Computed values

rhombohedral Sc$_{3}$Tl$_{4}$ (R-3, no. 148) was studied in derived from the RPA on formation and cohesion (on r2SCAN's orbitals), where its compound formation energy per thallium atom in the random phase approximation equals -0.34 eV.